Computed values

With r2SCAN with spin-orbit coupling, we obtain for Zn<sub>4</sub>TeSe<sub>3</sub> (R3m, no. 160) a r2SCAN Rashba fraction of the CBM spin texture of 100 %, a single-axis share of the spin texture at the conduction band minimum in r²SCAN of 50 %, an overall proportion of CBM spin polarization along one axis from r2SCAN of 50 % and a valley splitting Δ<sub>v</sub> of the valence band edge at the r²SCAN level of 0.000 meV.
With DFT-r2SCAN, we obtain for ZrNbTc (I4mm, no. 107) a volumetric mass density of 8.70 g/cm^3, a decomposition energy (negative if stable) of 9 meV atom⁻¹, an atomization energy per atom of 6.43 eV atom⁻¹ and a N(E<sub>F</sub>) of 0.71 per eV per atom.
With the study of a defect in DD-RSH-CAM (with r2SCAN+rVV10's lattice and size correction), we obtain for a Dy antisite on the Cs site (DyCs) in CsDy<sub>5</sub>S<sub>8</sub> (C2/m, no. 12) (remark: 4f levels left out) a deepest defect level from the nearest band edge (DD-RSH-CAM) of 1.01 eV.
With DFT-r2SCAN, we obtain for Nd<sub>5</sub>Ir<sub>3</sub> (P4/ncc, no. 130) a volumetric mass density of 10.42 g/cm^3, a decomposition energy (negative if stable) of -26 meV atom⁻¹ and a N(E<sub>F</sub>) of 0.71 per eV per atom.
With DFT-r2SCAN, we obtain for Ti5C3As2 (R-3m) a formation energy of -1.0 eV atom⁻¹.
With DFT-HSE06, we obtain for AgCuCdSnSe<sub>4</sub> (I-4, no. 82) a theoretical energy band gap of 0.7 eV.
Calculations on a (010)-oriented surface of CrB-type HfNi with DFT-r2SCAN yield a molecular NH<sub>3</sub> adsorption energy (DFT, r2SCAN) of -1.10 eV.
With RPBE, we obtain for a (100)-oriented surface of Ti<sub>3</sub>V<sub>3</sub>Ge<sub>5</sub> (C2/m, no. 12) a *CO adsorption energy ΔE from RPBE of -2.22 eV.
Calculations on NaAg7(P2O7)4 (C2) with DFT-r2SCAN yield a net magnetization of 0.0 Bohr magnetons per atom.
With RPA, on RPBE's structures, we obtain for a (001)-oriented surface of Y<sub>2</sub>Co<sub>3</sub>Ru<sub>3</sub>B<sub>4</sub> (P2/m, no. 10) an adsorption energy ΔE<sub>ads</sub> of H at the random-phase approximation (RPA) level of -1.04 eV.
With DFT-HSE06, we obtain for AgCuHgGeTe<sub>4</sub> (I-4, no. 82) a formation energy of -0.2 eV atom⁻¹.
Calculations on Pd<sub>5</sub>B (P2<sub>1</sub>/c, no. 14) with revTPSS yield a volume per atom of 13 Å³ per atom.
With r2SCAN0, we obtain for Ba<sub>7</sub>Sr<sub>8</sub>VO<sub>4</sub>(O<sub>2</sub>)<sub>14</sub> (P1, no. 1) (remark: the magnetic order is undecided) a maximum local magnetic moment of 0.85 μ_B and a magnetic polarization J of 0.02 T.
With DFT-r2SCAN, we obtain for B in dilute solid solution in ε-tantalum(III) nitride (P-62m, no. 189) a heat of solution of boron on the nitrogen sublattice of 0.16 eV, an E<sub>sol</sub>(B_N) at the solubility limit of 1.54 eV and a misfit volume of substitutional boron on the nitrogen sublattice of 3.1 Å3.
Calculations on LaMg<sub>4</sub>Al<sub>2</sub> (Cmmm, no. 65) with DFT-r2SCAN yield a lowest antisite pair formation energy of 0.60 eV.
Calculations on ZrNb3C4 (Pm-3m) with DFT-r2SCAN yield a bulk modulus B of 290 GPa.
With DFT-r2SCAN, we obtain for Cd<sub>5</sub>OS<sub>4</sub> (I-4m2, no. 119) a volumetric mass density of 5.07 g/cm^3, a decomposition energy (negative if stable) of 48 meV atom⁻¹ and an atomization energy per atom of 2.85 eV atom⁻¹.
Calculations on magnesium zirconium molybdate (Pna2<sub>1</sub>, no. 33) with HSEsol yield a net magnetization of 0.0 Bohr magnetons per atom.
Calculations on a (10-12)-oriented surface of Y<sub>5</sub>Sb<sub>3</sub> (P6<sub>3</sub>/mcm, no. 193) with DFT-PBEsol yield a work function Φ of 3.3 eV.
With DFT-r2SCAN, we obtain for a (0001)-oriented surface of LiZnGe (P-6m2, no. 187) (remark: on the Li side of (0001), with the saddle 0.02 eV below the gas) a ΔE‡_diss from H<sub>2</sub>O(g) (r²SCAN) of 0.00 eV.
With DFT-r2SCAN, we obtain for the Al interstitial (Al<sub>i</sub>) in Ti<sub>3</sub>ZnN (Cmcm, no. 63) (remark: with one Zn atom pushed out of its site) a voltage on addition of one Al atom of -0.74 V and a volume change on inserting one Al atom of 20.0 Å3.
With DFT-r2SCAN, we obtain for Ti<sub>8</sub>O<sub>13</sub> (R-3, no. 148) a volume per atom of 11 Å³ per atom.
With DFT-r2SCAN, we obtain for B11 TiAu (P4/nmm, no. 129) a theoretical energy band gap of 0.0 eV.
With HSE06+D3, we obtain for ZnNiC<sub>8</sub>O<sub>8</sub>N<sub>12</sub>H<sub>20</sub>Cl<sub>4</sub> (P-1, no. 2) (non-spin-polarized) a volume per atom of 10 Å³ per atom.
Calculations on MgBeTe<sub>2</sub> (I-42d, no. 122) with DD-RSH-CAM with spin-orbit coupling yield a theoretical bandgap difference (lowest direct − fundamental, DD-RSH-CAM) of 0.00 eV.
With DFT-r2SCAN, we obtain for Co<sub>2</sub>Ni<sub>3</sub> (R-3m, no. 166) a maximum local magnetic moment of 1.98 μ_B, a magnetic polarization J of 1.29 T, an absolute spin polarisation at the Fermi level of 72 % and a lowest energy among non-FM spin configurations, referenced to FM of 17 meV per magnetic atom. In the lab, Ni0.6Co0.4 (alloy, fcc, Fm-3m) shows a saturation magnetisation of 1.16 T.
With DFT-r2SCAN, we obtain for Ba3Sc2O6 (I4/mmm) a theoretical E<sub>g</sub>^dir of 2.41 eV.
Calculations on Sc<sub>2</sub>InS<sub>4</sub> (C2/m, no. 12) with DFT-r2SCAN yield a volume per atom of 23 Å³ per atom.
With r2SCAN+rVV10, we obtain for BiMg<sub>2</sub>O<sub>2</sub>(PO<sub>4</sub>) (Cmcm, no. 63) a bulk modulus B of 101 GPa.
Calculations on RuIn<sub>3</sub> (P4<sub>2</sub>/mnm, no. 136) with the study of doping limits (r2SCAN+rVV10, against HSE06's band edges) yield a VBM-referenced Fermi energy at the hole-doping limit of -0.54 eV.
With DFT-r2SCAN, we obtain for UNiGa<sub>5</sub> (P4/mmm, no. 123) a bulk modulus B of 102 GPa.
Calculations on Cu3IO4 (Fm-3m) with DFT-r2SCAN yield a volume per atom of 13 Å³ per atom.